Computed values

HSE06 run on (110)-oriented tetragonal Sc₃Se surface in I-4, No. 82, d_slab = 7.8 Å finished: density of states within about 0.2 eV of the Fermi level = 0.665 states/eV per atom
SCAN run on rhombohedral LaY₂Ga₆ in R-3m, No. 166 finished: density of states within about 0.4 eV of the Fermi level = 0.426 states/eV per atom
MGGAC run on (100)-oriented tetragonal V₅Cr₄ surface in I4/mmm, No. 139, d_slab = 8.7 Å finished: work function = 4.10 eV
SevenNet-0 (machine-learned potential) run on (100)-oriented monoclinic RbKBi₂O₄ surface in C2, No. 5, d_slab = 13.1 Å finished: surface energy = 0.37 J/m2
r²SCAN run on monoclinic GaAl₃Sb₄ in Pm, No. 6, Si atom occupying a Ga lattice site, 1 of 4 replaced finished: substitution energy = 1.64 eV
r²SCAN run on Ni5SnGe in P4/mmm, As substituting for Ge, 1 in 4 (remark: doubtful: the average over energy may be far from the value at the Fermi level itself, and can even change the other way) finished: density of states within about 0.4 eV of the Fermi level = 0.394 states/eV per atom
AM05 run on cubic ruthenium dioxide in Pa-3, No. 205, Ni atom occupying a Ru lattice site, 1 of 16 replaced (remark: doubtful: it includes the strain energy of another functional's geometry) finished: substitution energy = 0.94 eV
r²SCAN run on Y4BiTe3 in Cmmm finished: lattice constant a = 8.771 Å, lattice constant b = 12.41 Å, lattice constant c = 4.391 Å